First-principles data

(111)-oriented bixbyite In2O3 with a bare surface, surface In atom (bonded to 5 O, and to F of the adsorbate; 1.0 Å below the adsorbate-free surface's top heavy atom; one of 2 alike) beside intact adsorbed MoF6, θ = 0.56 nm⁻² | HSE06 ΔSCF on r²SCAN+rVV10 geometries (remark: its lab check passed, but had no case like this; partly dissociated, with a bond stretched by over 18%; at best metastable, as a reacted form is lower; a bond of the surface opens) | binding energy offset of the indium 3d5/2 photoemission peak from the substrate's own peak: 0.16 eV